crystal & symmetry & theory & mean atomic volume [Å^3/atom] \\
\hline
quaternary Heusler MnCoNiSn & - & r2SCAN & 13.8 \\
Ra₄PbTe₅ & I4/mmm & r2SCAN+rVV10 & 44.6 \\